DFT results

Within r2SCAN+rVV10 with HSE06 band edges, LaRhO3(100) covered by cubic GaN(110) is found to have a valence offset (film less substrate) of -0.176 eV and a conduction offset (film less substrate) of 0.681 eV. R-3 Ba2BiSbO6(10-14) on Pm-3m BaSnO3(110), fit 2 was studied in r2SCAN+rVV10 with HSE06 band edges, where its valence offset (film less substrate) equals 1.64 eV and its conduction offset (film less substrate) equals 1.76 eV. CuInSe2(101) covered by Ba2ZnBi2(110) was studied in r2SCAN+rVV10 with HSE06 band edges, where its valence offset (film less substrate) equals 0.743 eV and its conduction offset (film less substrate) equals 0.0333 eV. ZnTe(110) covered by Cu2SiSe3(010) was studied in r2SCAN+rVV10 with HSE06 band edges, where its valence offset (film less substrate) equals 0.0460 eV and its conduction offset (film less substrate) equals -0.575 eV. Within r2SCAN+rVV10 with HSE06 band edges, tetragonal ZrO2(001) covered by Bi12SiO20(100), coincidence cell 2 is found to have a valence offset (film less substrate) of 1.01 eV and a conduction offset (film less substrate) of -1.31 eV. Within r2SCAN+rVV10 with HSE06 band edges, P63/mmc WSe2(0001) on Pnma BaSi2O5(100) is found to have a valence offset (film less substrate) of 1.07 eV and a conduction offset (film less substrate) of -4.20 eV. Within r2SCAN+rVV10 with HSE06 band edges, CuInSe2(101) covered by K3OI(110) is found to have a valence offset (film less substrate) of 0.529 eV and a conduction offset (film less substrate) of 2.14 eV. CuInS2(101) covered by NaScO2(0001) was studied in r2SCAN+rVV10 with HSE06 band edges, where its valence offset (film less substrate) equals 0.213 eV and its conduction offset (film less substrate) equals 4.81 eV. Ba3SiO5(001) covered by c-BN(100) was studied in r2SCAN+rVV10 with HSE06 band edges, where its valence offset (film less substrate) equals -1.41 eV and its conduction offset (film less substrate) equals -0.552 eV. CaCO3(10-14) covered by InOF(100) was studied in r2SCAN+rVV10 with HSE06 band edges, where its valence offset (film less substrate) equals -1.31 eV and its conduction offset (film less substrate) equals -5.30 eV. Within r2SCAN+rVV10 with HSE06 band edges, P42/mnm MgF2(100) on R-3m RbErS2(10-14) (remark: 4f levels left out) is found to have a valence offset (film less substrate) of -4.86 eV and a conduction offset (film less substrate) of 1.61 eV. C2/m Al2O3(100) on F-43m InAs(110) was studied in r2SCAN+rVV10 with HSE06 band edges, where its valence offset (film less substrate) equals -2.78 eV and its conduction offset (film less substrate) equals 3.56 eV. P63/mmc BN(0001) on P-4m2 HgCdTe2(100) [zincblende (110)], fit 2 was studied in r2SCAN+rVV10 with HSE06 band edges, where its valence offset (film less substrate) equals -1.62 eV and its conduction offset (film less substrate) equals 3.47 eV. CsCl(110) covered by BaSrTi2O6(110) [perovskite (100)], coincidence cell 3 was studied in r2SCAN+rVV10 with HSE06 band edges, where its valence offset (film less substrate) equals 0.494 eV and its conduction offset (film less substrate) equals -2.79 eV. Y2SiO5(10-1) covered by PbTe(100) was studied in r2SCAN+rVV10 with HSE06 band edges, where its valence offset (film less substrate) equals 3.51 eV and its conduction offset (film less substrate) equals -2.67 eV. Within r2SCAN+rVV10 with HSE06 band edges, LaGaO3(110) covered by Li2O(111) is found to have a valence offset (film less substrate) of 1.67 eV and a conduction offset (film less substrate) of 2.84 eV. Within r2SCAN+rVV10 with HSE06 band edges, Ba2TiSi2O8(110) covered by BaCO3(001), coincidence cell 2 is found to have a valence offset (film less substrate) of 0.189 eV and a conduction offset (film less substrate) of 0.592 eV. KO(111) covered by In6WO12(0001) was studied in r2SCAN+rVV10 with HSE06 band edges, where its valence offset (film less substrate) equals -2.96 eV and its conduction offset (film less substrate) equals -3.48 eV. SnO2(100) covered by Sr4P2O(101), coincidence cell 2 was studied in r2SCAN+rVV10 with HSE06 band edges, where its valence offset (film less substrate) equals 2.98 eV and its conduction offset (film less substrate) equals 2.04 eV. Within r2SCAN+rVV10 with HSE06 band edges, CoCr2O4(100) covered by CdSnAs2(100) is found to have a valence offset (film less substrate) of 1.63 eV and a conduction offset (film less substrate) of -2.03 eV. Ag2BaSnSe4(010) covered by BaAu2P4(001) was studied in r2SCAN+rVV10 with HSE06 band edges, where its valence offset (film less substrate) equals -0.531 eV and its conduction offset (film less substrate) equals -0.637 eV. Within r2SCAN+rVV10 with HSE06 band edges, cubic ZrO2(110) covered by Lu2O3(110) is found to have a valence offset (film less substrate) of -0.271 eV and a conduction offset (film less substrate) of 0.450 eV. Within r2SCAN+rVV10 with HSE06 band edges, hexagonal MoTe2(0001) covered by RbHoO2(0001) (remark: 4f levels left out) is found to have a valence offset (film less substrate) of 0.137 eV and a conduction offset (film less substrate) of 3.99 eV. Within r2SCAN+rVV10 with HSE06 band edges, MgI2(0001) covered by KInTe2(110) is found to have a valence offset (film less substrate) of 2.82 eV and a conduction offset (film less substrate) of 0.292 eV.